Calculated properties

crystal  case  theory  VBM depth below vacuum [eV]
AsCdO<sub>3</sub>  two-dimensional crystal  PBE+SOC  7.31